MgZnO<sub>2</sub> (Pmc21) with Nb replacing 12.5% of the Mg atoms, i.e. 2.6×10²¹ Nb atoms per cm³, ordered alloy phase, periodic dopants in the neutral charge state, undoped r2SCAN lattice vectors, spin-orbit effects omitted
functional: r2SCAN meta-GGA
remark: not checked against measurements
Fermi level above the conduction band edge (undoped host with as many electrons in jellium): 1.576 eV

F-43m BP with [Ge_B] = 1.3×10²¹ cm⁻³ (3.12% of B sites), periodic neutral impurities, r2SCAN lattice of the undoped host, spin-orbit coupling neglected
functional: LAK on r2SCAN geometries
remark: not checked against measurements
Fermi level above the conduction band edge (undoped host with as many electrons in rigid bands): 0.296 eV
density of states at the Fermi level (undoped host with as many electrons in rigid bands): 6.9e+21 per eV per cm³